{"compound": "free film of α-PbO2-type (Pbcn) TiO2", "system": "Δμ_H2O = -1.0 eV relative to a free H2O molecule at 0 K, bulk and surface energies only", "method": "r2SCAN+rVV10", "remark": "this method missed its lab check; probably wrong, as the bulk phases come out in the wrong order", "thickness above which it is more stable than the rutile (P42/mnm) phase (at that phase's density) [nm]": 2.1}